Relaxed structures from a DFT study of the reaction SiHCl* → Si* + HCl(g) (elimination from an adsorbed fragment; the group's Cl leaves with one of its own H atoms) bridging the two atoms of one dimer (Si and Si) on otherwise clean Si(001)-2×1

They can include metastable forms and reference structures, such as a clean host or a free molecule. Learned potentials proposed many of the starting structures, and made any amorphous part.

A slab (ClH33Si113), relaxed in r2SCAN+rVV10 with the first 64 atoms held:
147
Lattice="15.3748 0 0 0 15.3748 0 0 0 25" pbc="T T F"
H 1.922 0.789 6
H 5.766 0.789 6
H 9.609 0.789 6
H 13.453 0.789 6
H 1.922 3.055 6
H 5.766 3.055 6
H 9.609 3.055 6
H 13.453 3.055 6
H 1.922 4.633 6
H 5.766 4.633 6
H 9.609 4.633 6
H 13.453 4.633 6
H 1.922 6.899 6
H 5.766 6.899 6
H 9.609 6.899 6
H 13.453 6.899 6
H 1.922 8.476 6
H 5.766 8.476 6
H 9.609 8.476 6
H 13.453 8.476 6
H 1.922 10.742 6
H 5.766 10.742 6
H 9.609 10.742 6
H 13.453 10.742 6
H 1.922 12.32 6
H 5.766 12.32 6
H 9.609 12.32 6
H 13.453 12.32 6
H 1.922 14.586 6
H 5.766 14.586 6
H 9.609 14.586 6
H 13.453 14.586 6
Si 1.922 1.922 6.968
Si 5.766 1.922 6.968
Si 9.609 1.922 6.968
Si 13.453 1.922 6.968
Si 1.922 5.766 6.968
Si 5.766 5.766 6.968
Si 9.609 5.766 6.968
Si 13.453 5.766 6.968
Si 1.922 9.609 6.968
Si 5.766 9.609 6.968
Si 9.609 9.609 6.968
Si 13.453 9.609 6.968
Si 1.922 13.453 6.968
Si 5.766 13.453 6.968
Si 9.609 13.453 6.968
Si 13.453 13.453 6.968
Si 0 1.922 8.327
Si 3.844 1.922 8.327
Si 7.687 1.922 8.327
Si 11.531 1.922 8.327
Si 0 5.766 8.327
Si 3.844 5.766 8.327
Si 7.687 5.766 8.327
Si 11.531 5.766 8.327
Si 0 9.609 8.327
Si 3.844 9.609 8.327
Si 7.687 9.609 8.327
Si 11.531 9.609 8.327
Si 0 13.453 8.327
Si 3.844 13.453 8.327
Si 7.687 13.453 8.327
Si 11.531 13.453 8.327
Si 3.874 0.002 9.691
Si 7.651 0.001 9.694
Si 15.327 0.001 9.675
Si 3.893 3.843 9.674
Si 7.652 3.844 9.678
Si 11.57 3.842 9.691
Si 15.346 3.842 9.69
Si 3.876 7.686 9.689
Si 7.65 7.689 9.696
Si 11.559 7.691 9.682
Si 15.329 7.687 9.672
Si 3.887 11.533 9.67
Si 7.656 11.528 9.68
Si 11.568 11.529 9.695
Si 15.344 11.534 9.686
Si 11.568 15.373 9.679
Si 1.9 0.001 10.941
Si 1.944 3.844 10.94
Si 9.603 3.843 10.948
Si 1.903 7.688 10.938
Si 1.94 11.534 10.938
Si 9.612 7.696 10.966
Si 9.602 11.517 10.962
Si 9.619 15.367 10.953
Si 5.759 0.009 11.149
Si 13.45 0.001 11.128
Si 5.77 3.843 11.126
Si 13.46 3.836 11.146
Si 13.448 7.688 11.116
Si 5.767 11.536 11.113
Si 13.465 11.544 11.144
Si 5.757 7.682 11.151
Si 1.923 1.923 12.269
Si 9.611 1.921 12.278
Si 1.925 5.767 12.266
Si 9.583 5.766 12.27
Si 1.92 9.611 12.262
Si 9.609 9.603 12.318
Si 9.638 13.44 12.274
Si 1.918 13.453 12.268
Si 5.769 5.748 12.549
Si 13.471 5.772 12.527
Si 5.739 9.629 12.526
Si 13.478 9.606 12.521
Si 5.744 13.447 12.53
Si 5.767 1.935 12.554
Si 13.453 1.91 12.553
Si 13.45 13.471 12.552
Si 0.107 1.808 13.804
Si 11.428 1.801 13.814
Si 3.738 2.037 13.805
Si 7.792 2.034 13.814
Si 3.74 5.655 13.8
Si 7.801 5.681 13.795
Si 11.44 5.797 13.764
Si 0.11 5.877 13.799
Si 0.111 9.5 13.798
Si 7.748 9.627 13.786
Si 11.466 9.618 13.774
Si 3.728 9.725 13.797
Si 3.731 13.343 13.801
Si 7.774 13.41 13.765
Si 11.418 13.532 13.796
Si 0.103 13.566 13.803
Si 2.862 0.004 14.536
Si 8.712 0.021 14.538
Si 0.983 3.842 14.533
Si 10.515 3.811 14.548
Si 2.858 7.688 14.529
Si 0.982 11.535 14.537
Si 8.301 7.662 14.93
Si 10.842 7.704 14.977
Si 8.471 11.524 14.959
Si 10.874 11.559 14.96
Si 8.301 3.859 15.246
Si 0.64 -0.001 15.263
Si 3.205 3.848 15.262
Si 0.634 7.689 15.26
Si 3.208 11.532 15.265
Si 10.926 15.354 15.255
Si 9.542 7.727 16.898
Cl 11.668 11.57 16.88
H 9.539 9.239 16.995

A slab (H32Si113), relaxed in r2SCAN+rVV10 with the first 64 atoms held:
145
Lattice="15.3748 0 0 0 15.3748 0 0 0 25" pbc="T T F"
H 1.922 0.789 6
H 5.766 0.789 6
H 9.609 0.789 6
H 13.453 0.789 6
H 1.922 3.055 6
H 5.766 3.055 6
H 9.609 3.055 6
H 13.453 3.055 6
H 1.922 4.633 6
H 5.766 4.633 6
H 9.609 4.633 6
H 13.453 4.633 6
H 1.922 6.899 6
H 5.766 6.899 6
H 9.609 6.899 6
H 13.453 6.899 6
H 1.922 8.476 6
H 5.766 8.476 6
H 9.609 8.476 6
H 13.453 8.476 6
H 1.922 10.742 6
H 5.766 10.742 6
H 9.609 10.742 6
H 13.453 10.742 6
H 1.922 12.32 6
H 5.766 12.32 6
H 9.609 12.32 6
H 13.453 12.32 6
H 1.922 14.586 6
H 5.766 14.586 6
H 9.609 14.586 6
H 13.453 14.586 6
Si 1.922 1.922 6.968
Si 5.766 1.922 6.968
Si 9.609 1.922 6.968
Si 13.453 1.922 6.968
Si 1.922 5.766 6.968
Si 5.766 5.766 6.968
Si 9.609 5.766 6.968
Si 13.453 5.766 6.968
Si 1.922 9.609 6.968
Si 5.766 9.609 6.968
Si 9.609 9.609 6.968
Si 13.453 9.609 6.968
Si 1.922 13.453 6.968
Si 5.766 13.453 6.968
Si 9.609 13.453 6.968
Si 13.453 13.453 6.968
Si 0 1.922 8.327
Si 3.844 1.922 8.327
Si 7.687 1.922 8.327
Si 11.531 1.922 8.327
Si 0 5.766 8.327
Si 3.844 5.766 8.327
Si 7.687 5.766 8.327
Si 11.531 5.766 8.327
Si 0 9.609 8.327
Si 3.844 9.609 8.327
Si 7.687 9.609 8.327
Si 11.531 9.609 8.327
Si 0 13.453 8.327
Si 3.844 13.453 8.327
Si 7.687 13.453 8.327
Si 11.531 13.453 8.327
Si 3.874 0.002 9.689
Si 15.323 -0.001 9.679
Si 3.893 3.846 9.677
Si 7.645 3.844 9.674
Si 11.571 3.841 9.688
Si 15.344 3.843 9.692
Si 3.884 7.687 9.693
Si 7.646 7.689 9.692
Si 11.567 7.687 9.675
Si 15.334 7.685 9.672
Si 3.888 11.533 9.669
Si 7.653 11.528 9.681
Si 11.565 11.531 9.696
Si 15.349 11.536 9.683
Si 7.653 15.373 9.699
Si 11.567 15.373 9.681
Si 1.9 0.004 10.939
Si 1.943 3.846 10.942
Si 9.599 3.834 10.933
Si 1.908 7.689 10.938
Si 9.618 7.686 10.944
Si 1.943 11.536 10.939
Si 9.601 11.511 10.965
Si 9.625 15.357 10.963
Si 5.756 0.01 11.15
Si 5.771 3.854 11.134
Si 13.452 7.685 11.115
Si 5.763 11.542 11.115
Si 13.466 11.551 11.132
Si 13.442 15.371 11.136
Si 13.455 3.837 11.151
Si 5.765 7.695 11.163
Si 9.579 5.759 12.249
Si 1.916 1.924 12.269
Si 9.596 1.917 12.275
Si 1.925 5.769 12.268
Si 1.929 9.612 12.262
Si 9.585 9.585 12.295
Si 9.594 13.43 12.3
Si 1.915 13.457 12.266
Si 5.759 1.941 12.549
Si 13.466 5.774 12.538
Si 5.763 9.643 12.539
Si 13.496 9.616 12.499
Si 5.75 13.453 12.532
Si 13.446 1.909 12.557
Si 5.784 5.762 12.568
Si 13.439 13.458 12.562
Si 11.488 9.56 13.745
Si 0.102 1.81 13.806
Si 11.415 1.792 13.81
Si 3.733 2.039 13.803
Si 7.78 2.034 13.809
Si 3.743 5.66 13.803
Si 7.836 5.673 13.811
Si 11.412 5.773 13.755
Si 0.11 5.88 13.804
Si 0.117 9.501 13.792
Si 3.742 9.729 13.797
Si 7.779 9.694 13.801
Si 3.732 13.345 13.795
Si 7.752 13.33 13.805
Si 11.412 13.517 13.839
Si 0.099 13.566 13.802
Si 2.859 0.004 14.532
Si 0.977 3.843 14.538
Si 2.862 7.695 14.529
Si 0.984 11.536 14.53
Si 8.628 15.358 14.524
Si 10.492 3.794 14.56
Si 10.497 11.498 14.597
Si 8.281 7.699 14.96
Si 10.903 7.694 15.022
Si 10.851 15.354 15.247
Si 0.636 -0.001 15.263
Si 3.2 3.85 15.26
Si 8.277 3.846 15.284
Si 0.636 7.694 15.261
Si 3.206 11.536 15.258
Si 8.252 11.512 15.299
Si 9.547 8.764 16.537
